According to r2SCAN on r2SCAN+rVV10 geometries, a vacuum-separated HfO2 (101) slab containing 6 cation planes and constructed from the tetragonal structure (space group P42/nmc) (indexed on a 3.6 × 3.6 × 5.2 Å cell, bare, doped with 2 Sm for Hf and 1 O vacancy per 45 Å² cell, dopants in the outermost cation layer) (remark: the same calculation in r2SCAN+rVV10 missed its lab check; the doped film is only metastable; the doped film is only metastable with the dopants in the middle) has a segregation energy from the film's middle (negative if favorable) of -0.894 eV per Sm.